First-principles data

HSE06 hybrid DFT run on Si₃N₄ on the polar planes of Al₀.₂₅Ga₀.₇₅N, N atom (bonded to 4 Si at 1.73 to 1.97 Å; 3.0 Å from the defect's centre; 4.1 Å into the amorphous Si3N4 from the interface at the N face (000-1) of Al0.25Ga0.75N) at interstitial H (charge -1; 5.4 Å into the amorphous Si3N4 from the interface at the N face (000-1) of Al0.25Ga0.75N) in a stack (remark: one small model of the interface; includes a wider rearrangement of the stack) finished: ground-state IAO charge of N = -1.04 e
HSE06 hybrid DFT run on amorphous HfO2 on amorphous In2O3, added N atom (bonded to 2 O at 1.21 to 1.27 Å with an angle of 112°; 0.4 Å into the amorphous In2O3 from the interface) at an O vacancy with added N (charge +5; 0.4 Å into the amorphous In2O3 from the interface) in a stack (remark: one small model of the interface; includes a wider rearrangement of the stack; an unsure alignment; atoms move off their sites; the passivant doesn't stay bonded at the defect; a lower structure may be missing) finished: ground-state IAO charge of N = 0.34 e
HSE06 hybrid DFT run on HfO₂/Si(001) interface, added N atom (bonded to 2 H at 1.01 to 1.02 Å and 1 Si at 1.73 Å; 0.7 Å into the amorphous HfO2 from the interface) at a Si dangling bond (backed by two Si and one O) with added NH2 (charge 0; 0.4 Å into the amorphous HfO2 from the interface) in a stack (remark: one small model of the interface) finished: ground-state IAO charge of N = -0.91 e
HSE06 hybrid DFT run on amorphous SiO2 on amorphous InGaZnO4 (model 2), added N atom (bonded to 1 O at 1.50 Å, 1 Si at 1.74 Å and 1 In at 2.12 Å; 1.6 Å into the amorphous SiO2 from the interface) at an O vacancy with added N (charge +1; 1.6 Å into the amorphous SiO2 from the interface) in a stack (remark: one small model of the interface) finished: ground-state IAO charge of N = -0.67 e
HSE06 hybrid DFT run on Al₀.₂₅Ga₀.₇₅N grown pseudomorphically on GaN(0001), N atom (bonded to 4 Ga at 1.94 to 1.98 Å; 5.1 Å from the defect's centre; 1.6 Å into the GaN from the interface at the Ga face (0001) of GaN) at an N vacancy (charge +1; 3.5 Å into the Al0.25Ga0.75N from the interface at the Ga face (0001) of GaN) in a stack (remark: one small model of the interface; the alloy is an ordered stand-in) finished: ground-state IAO charge of N = -0.86 e
HSE06 hybrid DFT run on SiO2 on the polar faces of GaN, N atom (bonded to 1 Si at 1.68 Å and 3 Ga at 1.98 to 2.04 Å; bonded to the added Si; 1.5 Å into the GaN from the interface at the Ga face (0001) of GaN) at a Ga dangling bond (backed by three N) with Si in place of the Ga (charge +2; 1.3 Å into the GaN from the interface at the Ga face (0001) of GaN) in a stack (remark: one small model of the interface) finished: ground-state IAO charge of N = -0.94 e